compound	space group	case	functional	remark	result
GeP3	R-3m	r2SCAN structure	r2SCAN + Boltzmann transport with a constant mean free path	this method missed its lab check	apparent charge-carrier density from the modulus of the mean Hall constant at 295 K 2.81 ×10²² cm⁻³; ratio of Hall mobility to mean free path (in nm) at 295 K 1.01 cm²/(V s)
clean tungsten (110) surface	-	tricarbonyl(cycloheptatriene)molybdenum adsorbed on a full inhibitor layer of trimethoxy(propyl)silane (bound by Si(nPr)(OMe)3 → SiC5H13O2* + CH2O* + ½ H2; 2.0 per nm²), 1.48 nm² supercell	transition-state theory on r2SCAN+rVV10	not checked against measurements; with estimated vibrations	Arrhenius activation energy of molecular desorption at 250 °C 0.77 eV; log10(ν_des / s⁻¹) for desorption of the intact molecule at 250 °C 17.9; log10 of the rate coefficient for molecular desorption in s⁻¹ at 150 °C 8.8; log10 of the rate coefficient for molecular desorption in s⁻¹ at 250 °C 10.5; log10 of the rate coefficient for molecular desorption in s⁻¹ at 350 °C 11.7
chlorine-decorated oxygen vacancy close to the a-Al2O3/bixbyite-In2O3(001) interface	-	located in bixbyite-type In2O3 at a distance of 4.7 Å from interface 1	HISS	one site in one model; not checked against measurements	energy change on passivation, with atoms drawn from or returned to molecular Cl2 and the Fermi energy at the bandgap center of bixbyite-phase In2O3 (negative if energy is released) -0.22 eV; passivation reaction energy (negative if exothermic) from HCl, releasing 1/2 H2 (Fermi level at mid-gap of bixbyite In2O3) 0.80 eV
gaseous CHClI⁺	-	singlet, cation of: chloroiodomethyl radical	ωB97X-D3(BJ)	-	ZPVE 0.450 eV
amorphous oxide with a metal composition of In:Ga:Zn = 1:3:2	-	Zn atom (bonded to 4 O; 3.25 Å from the defect) at an O vacancy holding one H (charge +1; as H on metal; the missing O was bonded to 1 In, 1 Ga and 1 Zn; nearest metals Zn at 1.8 Å, In at 2.2 Å, Ga at 2.7 Å, Zn at 3.3 Å and Zn at 3.7 Å)	r2SCAN	such values missed their lab check; a learned potential made the glass	⁶⁷Zn quadrupolar coupling constant C_Q 15.1 MHz; quadrupolar asymmetry 0.07
NH2/NH-terminated β-Si3N4(0001) (6.0 NH2 nm⁻², 6.0 NH nm⁻²)	-	band of the wag of NH2 bonded to N (mixed with the N-N stretch of NH2 bonded to N; one mode per cell) at the reacting site after the step N-MoF5* + N2H4 → N-MoF4(NHNH2)* + HF (earlier: MoF6 binds at N-H and loses F as HF; one surface proton had also moved), cell area 1.5 nm²	PBEsol	such values missed their lab check in r2SCAN+rVV10; the product may have lower forms	ω_harm 843 cm^-1
transition state of the gas-phase reaction MoOF4 + Si(CH3)(OSiH3)3 → Mo(OSi(OSiH3)3)(CH3)F4	-	singlet path; second reactant: a molecular model of a methyl; surface modeled: a low-k organosilicate	ωB97X-D3(BJ)	-	magnitude of the imaginary vibrational frequency 260 cm^-1; length of the extra molybdenum-silicon bond connecting the two reaction partners 2.90 Å; MBO of the extra Mo–Si bond between the two reactants 0.18; sum of Hirshfeld charges on the atoms of the first reactant -0.04 e
clean copper (111) surface	-	inhibitor layer of acetic acid (bound by AcOH → C2H3O2* + ½ H2), 1.48 nm² supercell	optB88-vdW//r2SCAN+rVV10	r2SCAN+rVV10 missed its lab check on layers' densities and losses	reaction energy per newly adsorbed molecule as the surface density rises from 4.7 to 5.4 molecules/nm² -0.74 eV; reaction energy per newly adsorbed molecule as the surface density rises from 5.4 to 6.1 molecules/nm² -0.86 eV; reaction energy per newly adsorbed molecule as the surface density rises from 6.1 to 6.7 molecules/nm² -0.53 eV; reaction energy per newly adsorbed molecule as the surface density rises from 6.7 to 7.4 molecules/nm² 0.62 eV
the gas-phase dissociative electron attachment e⁻ + InMe(iBu) → InMe⁻ + iBu	-	-	PBE0-D3(BJ)//ωB97X-D3(BJ)	not checked against measurements	thermodynamic threshold energy at 0 K 0.74 eV
the gas-phase reaction InH2(NHMe) → InH + MeNH2	-	-	CCSD(T)//PBE0-D3(BJ)	not checked against measurements	reaction enthalpy change, ΔH_rxn (298 K) 15.2 kJ/mol
hydroxylated (101) face of α-cristobalite SiO2 with 4.9 OH nm⁻² present as single silanols	-	band of the bend of CH bonded to two C and Hf (mixed with the C-C stretch of CH bonded to two C and Hf; the 4th highest in wavenumber of 6 such; 2 modes per cell) at the reacting site after the step O-Hf(C5H5)(NMe2)2* → O-HfH(C5H5)(NMe2)* + MeN=CH2 (earlier: HfCp(NMe2)3 binds at O-H and loses NMe2 as HNMe2), cell area 1.6 nm²	r2SCAN+rVV10	the product may have lower forms	contrib. of named motion to band 60 %
reaction SiF* → F* + Si* on Ni/Si-terminated NiSi(010) (axes b < a < c)	-	-	RPBE//rev-vdW-DF2	not checked against measurements	reaction energy relative to isolated adsorbed species, without coadsorbate interactions 0.11 eV